Formula, Space group, Functional, Result
PdPt8Cu2, C2/m, r2SCAN, formation energy -0.09 eV per atom
Ba2AlMoO6, I4/mmm, r²SCAN+U, Neel temperature 28 K; mean field temperature 67 K; Curie Weiss temperature -67 K; magnon bandwidth 35 meV; fastest magnon speed 21 km/s
Sr2Ag2In, P4/mbm, r2SCAN, wavelength (dip in reflectance) 420 nm; reflectance (dip in reflectance) 44 %
neodymium hydroxychloride (Nd(OH)2Cl), No. 11, r2SCAN, elastic constant (C46) 2.7 GPa